Calculated properties

compound & theory & remark & formation energy relative to CH₄(g), H₂O(g) and H₂(g) [eV] \\
\hline
cyclo[C(CH)CCCCH(O)] adsorbed on Ir(100) & RPBE//rev-vdW-DF2 & the same calculation in rev-vdW-DF2 missed its lab check & 10.84 \\
CH3C(O)O adsorbed on Rh(100) & RPBE//rev-vdW-DF2 & the same calculation in rev-vdW-DF2 missed its lab check & 2.34 \\